With HSE06 hybrid DFT, we obtain for the point defect Ag(i) in amorphous O66.67Hf16.67Si16.67 (site-averaged) (remark: this method failed its lab check; a learned potential made the glass; only 1 of 6 sites gave a value) an effective Hubbard correlation energy U of the defect in the +2 charge state of 1.36 eV.